{"formula": "gaseous AlCl", "xc": "PBE0-D3(BJ)", "permanent dipole moment [D]": 1.59, "highest occupied molecular orbital eigenvalue, ε_HOMO [eV]": -7.03, "calculated HOMO–LUMO gap [eV]": 5.34, "zero-point energy (ZPE) [kJ/mol]": 2.8, "S° at T = 298 K [J/(mol K)]": 228, "ω of the strongest IR band (harmonic) [cm-1]": 469}
{"formula": "amorphous oxide of Ga and Zn in the atomic ratio 1:1", "case": "O atom (bonded to 2 Ga and 1 Zn at 1.83 to 2.03 Å), non-defective cell, melt-quench realization 2", "xc": "r²SCAN", "remark": "such values missed their lab check; a learned potential made the glass; the sign means little, as η is near 1", "nuclear quadrupole coupling constant C_Q of ¹⁷O [MHz]": 4.70, "quadrupolar asymmetry parameter η_Q": 0.91}
{"formula": "tetragonal Al3Nb", "sg": "I4/mmm, #139", "case": "Nb_Al–V_Al defect complex, D0₂₂ phase", "xc": "RPBE + transition-state theory with r2SCAN vibrations", "remark": "the same calculation in r2SCAN missed its lab check on diffusion in compounds; uses lower magnetic states in which it wasn't relaxed", "log10 of the defect diffusion coefficient along the c axis in cm²/s at 300 °C": -15.4}
{"formula": "methylated amorphous SiO2 with 2.8 Si-CH3/nm² and 1.4 OH/nm² (model of SiOCH)", "case": "reaction O-H* + Ru(EtCp)2 → O-Ru(EtCp)* + EtCpH (Ru(EtCp)2 = bis(ethylcyclopentadienyl)ruthenium) at a full inhibitor layer of butyltrihydroxysilane (bound by Si(nBu)(OH)3 → SiC4H11O3* + H*; 2.8 per nm²), less one molecule per cell,, A = 1.45 nm² per cell", "xc": "r2SCAN+rVV10", "remark": "one patch of a glass that a learned potential made; the slab may have a lower form", "Bader atomic charge of the O atom taking part in the reaction, at the transition state [e]": -1.45, "Bader atomic charge of the H atom taking part in the reaction, at the transition state [e]": 0.47, "Bader atomic charge of the Ru atom taking part in the reaction, at the transition state [e]": 0.87, "Bader atomic charge of the C atom taking part in the reaction, at the transition state [e]": -0.20}
{"formula": "clean (0001) surface of cobalt", "case": "reaction Ru(dmbd)(CO)3 → Ru(dmbd)(CO)2* + CO* (Ru(dmbd)(CO)3 = tricarbonyl(2,3-dimethylbutadiene)ruthenium), A = 0.84 nm² per cell", "xc": "optB88-vdW//r2SCAN+rVV10", "remark": "not checked against measurements", "E(adsorbed products) − E(separated reactants), with the surface annealed [eV]": -3.08}
{"formula": "Ge(100)-2×1 saturated with one OH and one H per dimer (OH groups aligned on one side of the row)", "case": "gain peak (mostly the Ge-H stretch of GeH bonded to three Ge) in the infrared difference spectrum (after less before, reacting groups only, field normal to the surface, 20 cm-1 line width) of the step O-H* + Hf(NMe2)4 → O-Hf(NMe2)3* + HNMe2, in-plane cell area of 1.3 nm²", "xc": "r2SCAN+rVV10", "remark": "the product may have lower forms", "harmonic vibrational wavenumber ν̃ [cm-1]": 2091}
{"formula": "p(2×2)-O/Ir(111) (0.25 ML, fcc hollow)", "case": "C atom (in C6H15O3Si; bonded to 2 H, O and C; C-O 1.45 Å, C-C 1.51 Å) of reacted Si(OEt)4 (split into C6H15O3Si (on Ir and O) and C2H5O (on Ir)), adsorbed at a surface density of 0.98 × 10¹⁴ per cm²", "xc": "RPBE ΔSCF on r2SCAN+rVV10 geometries", "remark": "not checked against measurements; other products may be lower", "core-level C 1s binding-energy shift (relative to C bonded to 2 H, O and C in gaseous Si(OEt)4, after adding the adsorbate-free surface's work function) [eV]": -0.68}
{"formula": "gas-phase dissociative electron attachment e⁻ + ZnCl(acac) → ZnCl⁻ + acac", "case": "acac: acetylacetonato", "xc": "B2GP-PLYP-D3(BJ)//ωB97X-D3(BJ)", "remark": "not checked against measurements", "thermodynamic threshold (T = 0 K) [eV]": 2.16}